Simulation summary

Within r2SCAN, an α-In2Se3-type monolayer of In2S3 (in a form with sixfold metals and the middle anion moved towards a lower metal, on the polar form's lattice) (remark: not checked against measurements) is found to have an E − E_polar of 19.28 meV per 5-atom cell.